Simulation summary

BaSrSbCl in R3m, #160
functional: DFT (r2SCAN)
hole mass (harmonic mean over directions): 0.650 m_e

BaSr₅Se₂Te₄ in C2/m, #12
functional: DFT (PBEsol)
hole mass (harmonic mean over directions): 0.371 m_e
shear modulus (Hill average): 22.83 GPa
Young's modulus (Hill average): 56.94 GPa
highest zone-centre vibration of the computed cell: 148.6 cm⁻¹
energy of mixing from Sr3SeTe2 and Ba3SeTe2 in the Immm structure: 5.145 meV/atom
Poisson's ratio (Hill average): 0.247

MgZn₂S₂Te in Imm2, #44
functional: DFT (PBEsol)
hole mass (harmonic mean over directions): 0.558 m_e
shear modulus (Hill average): 22.08 GPa
Young's modulus (Hill average): 59.01 GPa
Poisson's ratio (Hill average): 0.336
longitudinal speed of sound in a polycrystal: 4.644 km/s

ordered CsNa₁.₅Li₀.₅As₀.₅P₀.₅ in Pm, #6
functional: DFT (PBEsol)
remark: doubtful
hole mass (harmonic mean over directions): 1.004 m_e

ordered FrLiHgTe₁.₅Se₀.₅ in C2, #5
functional: vdW-DF-cx
hole mass (harmonic mean over directions): 0.324 m_e

LiIrSe₂ in P3̄m1, #164
functional: DFT (PBEsol)
remark: doubtful: two programs disagree under PBEsol
hole mass (harmonic mean over directions): 0.574 m_e

Fr2Cs6Te3Se in Fmm2
functional: SCAN
hole mass (harmonic mean over directions): 1.997 m_e

ordered Ba₀.₅Sr₀.₅WO₄ in I4̄m2, #119
functional: WC
remark: doubtful
hole mass (harmonic mean over directions): 2.422 m_e